DFT results

- monoclinic La2SiO5(100) on a cubic NaH(100) substrate: r2SCAN+rVV10 with HSE06 band edges valence offset (film less substrate) -1.78 eV, conduction offset (film less substrate) -0.437 eV
- P-3m1 CaZn2As2(0001) on Fm-3m MgS(100): r2SCAN+rVV10 with HSE06 band edges valence offset (film less substrate) 2.26 eV, conduction offset (film less substrate) -0.361 eV